First-principles data

1. layered hexagonal (held flat) AlN with Y on 8.33% of the cation sites, clamped to the wurtzite phase's (0001) plane at -2% biaxial strain, one quasi-random Al44Y4N48 cell: PBEsol (remark: not checked against measurements) unit-cell edge length a 3.111 Å, unit-cell edge c 4.637 Å
2. RhSi (space group P213), B20 structure, in tension along [110], other stresses relaxed: r2SCAN transverse strain perpendicular to the loading direction and to [001] at 11.1% tensile strain -2.7 %, transverse strain perpendicular to the loading direction and to [001] at 11.5% tensile strain -2.2 %, transverse strain perpendicular to the loading direction and to [001] at 12.5% tensile strain -3.2 %, transverse strain perpendicular to the loading direction and to [001] at 12.8% tensile strain -3.6 %, transverse strain perpendicular to the loading direction and to [001] at 13.1% tensile strain -3.8 %, transverse strain perpendicular to the loading direction and to [001] at 13.8% tensile strain -4.5 %
3. the aqueous oxidation of the Si-Si bond of SiF3-SiH2PH2 (a cluster model of phosphorus-doped silicon) by peracetic acid, 3 further explicit waters, etchant at 1 mol/L, multistep oxidation: ωB97M-V/SMD//B3LYP-D4 (remark: this method missed its lab check) ΔG‡(25 °C, largest rise from reactants or any earlier minimum) 52.9 kJ/mol, log10 of the reaction rate per bond in 1/s from the Eyring equation at 25 °C with 1 M etchant 3.5, log k2 (Eyring, per bond, k2 in M⁻¹ s⁻¹, 25 °C, infinite dilution) 3.5
4. am-HfO2 with a surface F concentration of 6.7 at./nm², F atom (bonded to 4 Hf of the surface) of reacted NF3 (split into NO (with O from the slab, with no bond to the surface) and 3 × F (on Hf)), adsorbed at an areal density of 0.84/nm²: r2SCAN ΔSCF on r2SCAN+rVV10 geometries (remark: its lab check passed, but had no case like this; one small patch, and a learned potential made the glass; the surface is metastable, as it has a lower form; other products may be lower) F 1s binding energy (referenced to the vacuum level of the adsorbate-free surface, calibrated to one measured line) 691.27 eV
5. amorphous indium-zinc oxide (1:5 In:Zn), In atom (with a share of the trapped electrons; neighbours O at 2.15, 2.20, 2.22 and 2.28 Å; nearest metal Zn at 2.74 Å; 2.74 Å from the defect) at an O vacancy holding one H (charge -1; as H on metal; the missing O was bonded to 1 In and 3 Zn; nearest metals Zn at 1.8 Å, Zn at 2.0 Å, Zn at 2.2 Å, In at 2.7 Å and Zn at 3.0 Å): HSE06 on r2SCAN geometries (remark: such values missed their lab check, which had only other elements; a learned potential made the glass; it may ionize in a larger cell; metals trap two of the electrons, and in HSE06 such forms are almost never as stable as charge +1; includes a lasting rearrangement of the glass) ¹¹⁵In NMR quadrupolar coupling parameter C_Q 137 MHz, quadrupole asymmetry parameter η 0.74
6. HfB2 (space group P6/mmm), interstitial Si: PBEsol on r2SCAN geometries (remark: not checked against measurements; may not be converged with the cell's size; it pushes an atom of B off its site) solution energy of Si relative to bulk Si 8.39 eV
7. MoO2F2 adsorbed on the Mo(110) surface precovered with 7.1 × 10^14 CH3/cm², lateral cell area: 1.12 nm²: RPBE//rev-vdW-DF2 (remark: the same calculation in rev-vdW-DF2 missed its lab check on clean surfaces) E_ads (negative if bound) -0.79 eV
8. Mo at the Cu(111)/TiN(111) coincidence interface with Ti-terminated TiN, areal solute density 1/0.66 nm⁻², commensurate 4:3 surface cells, θ = 30°, ε(TiN) = -2.4%, -2.4%: PBEsol (remark: not checked against measurements; an idealized interface, with no sites tried inside the TiN) segregation energy at the preferred site with respect to the substitutional position in bulk Cu (negative = exothermic) -0.89 eV
9. TiSi2 (space group Cmcm, orthorhombic), B interstitial migration, B displaces a lattice Si atom and takes its site en route, slowest direction [010]: r2SCAN + harmonic transition-state theory (remark: not checked against measurements; one hop wasn't confirmed by a DFT saddle, so a barrier may be higher; most of the impurity would be trapped at vacancies, so a measured diffusivity would be lower; reaching this path from the most stable site may cost more) common logarithm of the diffusion constant in m² s⁻¹ at 100 °C -27.5, common logarithm of the diffusion constant in m² s⁻¹ at 400 °C -17.5, common logarithm of the diffusion constant in m² s⁻¹ at 800 °C -12.9, diffusion Ea (local Arrhenius slope, 400 °C) 1.65 eV, log10 D0 (D0 in m²/s, T = 400 °C) -5.1
10. O loss from adsorbed HCHO to give CH2* and O* on Ru(0001) after preadsorption of 1.9 C5H5 per nm², lateral cell area: 1.59 nm²: r2SCAN+rVV10//rev-vdW-DF2 (remark: the same calculation in rev-vdW-DF2 missed its lab check on clean surfaces' barriers) ETS − EIS, with the adsorbed reactant as initial state 1.08 eV, ETS − E(separately adsorbed products) 2.13 eV
11. Si0.5Ge0.5(100) (2×1), H-capped on every dimer atom, with 6.5 nm⁻² of the H exchanged for F, recoil ejection of Si from the surface, kick along the outward normal to the Si atom and not to its ligands, which has 3 Si-F and 1 Si-Ge bonds to the surface or its ligands and lies 0.98 Å below the highest atom, 1.22 nm² cell at 0 K: r2SCAN molecular dynamics (remark: not checked against measurements; it's so stretched that it may come apart) estimated residual outward kinetic energy of SiF3 after escape, for a recoil energy of 20.31 eV 4.78 eV, estimated residual outward kinetic energy of SiF3 after escape, for a recoil energy of 25.56 eV 6.45 eV
12. a-SiO2 with 4.1 surface OH sites per nm², band of the antisymmetric C-H stretch of CH3 bonded to N (the highest in wavenumber of 3 such; one mode per cell) at the reacting site before the step O-H* + (O)2Hf(NEtMe)2* → (O)3Hf(NEtMe)* + HNEtMe (earlier: Hf(NEtMe)4 binds at O-H and loses NEtMe as HNEtMe, then the grafted group loses NEtMe as HNEtMe to another O-H), A_cell = 1.5 nm²: r2SCAN+rVV10 (remark: one small patch, and a learned potential made the glass) mean length of the bonds involved in the stretch 1.091 Å, Cartesian harmonic force constant k coupling the two atoms along their bond 30.2 eV/Å²
13. HfF4 in the amorphous phase, reaction Hf* + 4 F* + 4 HNMe2(g) → Hf vacancy + Hf(NMe2)4(g) + 4 HF(g) at a top Hf atom (originally bonded to 6 F), A = 1.39 nm² per surface cell: ωB97M-V//r2SCAN+rVV10 (remark: r2SCAN+rVV10 missed its lab check on which materials etch; one site of one small amorphous model) overall ΔE per removed atom 7.77 eV
14. gaseous S(OiPr)2⁺, doublet, cation of: diisopropoxosulfur: ωB97X-D3(BJ) S partial atomic charge (Hirshfeld) 0.50 e, Hirshfeld charge on each isopropoxo ligand 0.25 e, Hirshfeld spin population on the S atom 0.61, lowest Hirshfeld spin population on one isopropoxo ligand 0.18, highest Hirshfeld spin population on one isopropoxo ligand 0.22
15. reaction 2 NiCp2(g) + 3 [Al(CH3)2Cl]2(g) + 31/6 H2(g) → Ni2Al3(s) + 3 Al(CH3)Cl2(g) + 4 CpH(g) + 2/3 C2H4(g) + 23/3 CH4(g): r2SCAN+rVV10//rev-vdW-DF2 (remark: this method missed its lab check, putting depositions too far uphill) reaction energy (electronic) -4.16 eV, free energy change of the reaction at 200 °C, 1 bar of each gas -6.80 eV, free energy change of the reaction at 300 °C, 1 bar of each gas -7.46 eV, free energy change of the reaction at 400 °C, 1 bar of each gas -8.08 eV
16. TaP (space group I41md), free-standing 1.83 nm thick (100) film, 11 atomic layers, 300 K, current along [001]: PBEsol on rescaled r2SCAN geometries (remark: not checked against measurements; functionals differ widely on its moments) width-normalized ballistic conductance at ΔEF = -0.2 eV 2.16 G₀/nm, width-normalized ballistic conductance at ΔEF = -0.1 eV 2.00 G₀/nm, width-normalized ballistic conductance at ΔEF = +0.1 eV 1.88 G₀/nm, width-normalized ballistic conductance at ΔEF = +0.2 eV 3.26 G₀/nm